[rev-vdW-DF2] α-cristobalite SiO2(101) with 4.9 single silanols per nm², band of the rock of CH3 bonded to Si (mixed with the motion of the slab's own bonds; the 3rd highest in wavenumber of 3 such; one mode per cell) at the reacting site before the step O-SiMe3* + AlCl3 → O-AlCl2* + SiMe3Cl (earlier: SiMe3(NMe2) binds at O-H and loses NMe2 as HNMe2), 1.6 nm² cell (remark: such values missed their lab check in r2SCAN+rVV10; less sure, as it couples to atoms that were held): harmonic wavenumber = 658 cm-1
[HSE06 at r2SCAN's lattice] hexagonal lanthanum sesquioxide (P-3m1), Si_La–N_O complex, charge -2, at a 6-fold site of O, C1 but nearly Cs symmetry, local vibrational mode: the 2nd highest of 3, mainly a stretch of O-Si (remark: its lab check passed, but had no case like this): harmonic wavenumber = 615 cm-1
[DFT (PBEsol)] Ge(001)-(2×1) slab with the remaining surface sites passivated by hydrogen, band of the antisymmetric stretch of H bonded to B and Ge (mixed with the symmetric stretch of H bonded to B and Ge; one mode per cell) at the reacting site after the step B2H6(g) → BH3* + BH3(g) (at the two atoms of one dimer (bare Ge and bare Ge)), supercell cross-section 2.6 nm² (remark: the product may have lower forms): harmonic wavenumber = 1579 cm-1
[rev-vdW-DF2] otherwise H-covered Si(110), band of the bend of SiH bonded to three Si (8 modes per cell) beside the reacting site before the step BCl3(g) → BCl2* + Cl* (at two bonded surface atoms (bare Si and bare Si)), 1.3 nm² cell: harmonic wavenumber (intensity-weighted mean) = 607 cm-1
[r2SCAN meta-GGA] zinc-blende SiGe (F-43m), Sn on Ge's site next to interstitial F, an ordered alloy, charge +1, C1 but nearly Cs symmetry, local vibrational mode: the highest of 5 found about its light atoms, mainly a stretch of Si-F (remark: the defect has a further local mode, which wasn't calculated): harmonic wavenumber = 695 cm-1, harmonic wavenumber (64-site cell, one k-point) = 694 cm-1, harmonic wavenumber (³⁰Si in place of ²⁸Si at a Si 1.68 Å from the defect's F) = 687 cm-1
[r2SCAN+rVV10] Ru(0001) with 0.25 ML of O in hcp hollows, (2×2), gain peak (mostly the umbrella of CH3 bonded to Pt; the lower in wavenumber of 2 such) in the infrared difference spectrum (after less before, reacting groups only, field normal to the surface, 20 cm-1 line width) of the step Pt(MeCp)Me3 → C9H15Pt* + H* (Pt(MeCp)Me3 dissociates at a C-H bond of the ring's methyl), supercell cross-section 1.0 nm² (remark: such values missed their lab check in r2SCAN+rVV10; the product may have lower forms): harmonic wavenumber = 1234 cm-1
[HSE06 at r2SCAN's lattice] beta-gallium sesquioxide (C2/m), Cl_O–Be_Ga complex, charge +2, at a 4-fold site of Ga and a 3-fold site of O, C1 symmetry, local vibrational mode: the 2nd highest of 2 (remark: its lab check passed, but had no case like this; the ground state's spin is unsure; may lie within the host's longitudinal optical band): harmonic wavenumber = 850 cm-1
[DFT (PBEsol)] β-Si3N4(0001) functionalized with NH2 at 6.0/nm² and NH at 6.0/nm², band of the Si-N stretch of NH2 bonded to Si (2 modes per cell) at the reacting site before the step N-H* + SiMe2(NMe2)2 → N-SiMe2(NMe2)* + HNMe2, supercell cross-section 1.5 nm² (remark: such values missed their lab check in r2SCAN+rVV10): harmonic wavenumber (intensity-weighted mean) = 826 cm-1
[rev-vdW-DF2] amorphous HfO2 with 6.7 OH per nm², band of the antisymmetric Hf-O stretch of OH bonded to two Hf (mixed with the Hf-O stretch of O bonded to two Hf; the lower in wavenumber of 2 such; 2 modes per cell) at the reacting site after the step O-HfCl3* + H2O → O-HfCl2(OH)* + HCl (earlier: HfCl4 binds at O-H and loses Cl as HCl), 1.2 nm² cell (remark: such values missed their lab check in r2SCAN+rVV10; one small patch, and a learned potential made the glass; the product may have lower forms; less sure, as it couples to atoms that were held): harmonic wavenumber (intensity-weighted mean) = 420 cm-1
[RPBE at r2SCAN's lattice] zinc blende gallium monoarsenide, Vac_As–Si_As complex, charge +2, Cs symmetry, local vibrational mode: the 3rd highest of 3, mainly a stretch of Ga-Si: harmonic wavenumber (64-site cell, one k-point) = 347 cm-1
[r2SCAN meta-GGA] cubic Y2O3 (Ia-3), Zr on Y's site next to interstitial O, charge -1, C1 symmetry, local vibrational mode: the 3rd highest of 3, mostly of atoms other than the defect's O (remark: its lab check passed, but had no case like this; may lie within the host's longitudinal optical band): harmonic wavenumber = 628 cm-1
[rev-vdW-DF2] amorphous InGaZnO4 slab bearing 6.9 OH per square nanometer of surface, band of the O-H stretch of OH bonded to two Zn (one mode per cell) at the reacting site before the step O-H* + Si(OEt)4 → O-Si(OEt)3* + EtOH, supercell cross-section 1.2 nm² (remark: such values missed their lab check in r2SCAN+rVV10; one small patch, and a learned potential made the glass): harmonic wavenumber = 3678 cm-1